First-principles data

With hybrid DFT (HSE06), we obtain for AgGaTeSe (I2$_1$2$_1$2$_1$, no. 24) (remark: doubtful: it includes the strain energy of another functional's geometry) an energy of mixing from AgGaTe2 and AgGaSe2 in the P-4m2 structure of 8.049 meV/atom.